According to WC, TeSe in P4/mmm, No. 123 (remark: doubtful: it includes the strain energy of another functional's geometry) has an energy of mixing from Te and Se in the Cmmm structure of 0.958 meV/atom.